Formula	Space group	System	Theory	Remark	Result	experiment
ZnO	-	nearest-neighbor Al_{Zn}–Ga_{Zn} pair	r2SCAN	-	pair binding energy for Al_{Zn}⁺¹ + Ga_{Zn}⁺¹ ⇌ (Al_{Zn}–Ga_{Zn})⁺² (> 0 is attractive) -0.57 eV	-
ferroelectric orthorhombic HfO2	-	nearest-neighbor Va_{Hf}–H_{i} pair	HSE06	v_Hf(-4) may not be converged; v_Hf can rearrange into a lower defect	pair binding energy for Fermi level in the middle of the gap (> 0 is attractive) 2.46 eV	-
Ca(OH)Cl	P63mc	interstitial H	r2SCAN with HSE06 band edges	-	emission linewidth at 300 K for hole capture by the -1 charge state 0.79 eV	-
Sc7Si2Te2	Imm2, #44	-	r2SCAN	-	D(EF) with spin-orbit interaction 0.59 per eV per atom	-
(11-21) InRhY surface	P-62m, #189	outermost layer RhIn, subsurface Y	r2SCAN	-	WF 3.98 eV	-
tetragonal scheelite NbLuO4	-	F_{O} center	r2SCAN with HSE06 band edges	-	number of unpaired electrons in the +1 charge state 0.00; number of unpaired electrons in the 0 charge state 1	-
Ga4MgO7	C2/c, #15	Li_{Mg} center, in the growth that favours it most	r2SCAN with HSE06 band edges	further charges may be stable	E_form (EF at midgap) 1.69 eV	-
(10-11) Sc2S3 surface	R-3, #148	outermost layer a half-occupied layer of Sc, subsurface S and S	r2SCAN	-	surface energy σ 0.85 J m⁻²	-
moganite (SiO2)	C2/c, #15	(001) slab, outermost layer O, subsurface Si, from the bulk band edges	HSE06	-	E_vac − E_CBM 2.84 eV	SiO2 (phase not stated): electron affinity = 0.9 eV
(101) RuPuB2 surface	Pnma, #62	outermost layer Ru, subsurface 2 Pu	r2SCAN	-	isotropic surface stress f (tensile positive) 2.9 N/m	-
zinc-blende Si0.5Ge0.5	F-43m, #216	nearest-neighbor P_{Si}–P_{Si} pair, an ordered alloy	HSE06	P_Si–P_Si can rearrange into a lower defect; shallow levels aren't counted	minimum stable charge 1 e	-
sodalite-type Mg4P6N12S	-	Mg_{i} center, in the growth that favours it most	r2SCAN with HSE06 band edges	further charges may be stable	E_form (EF at midgap) 2.99 eV	-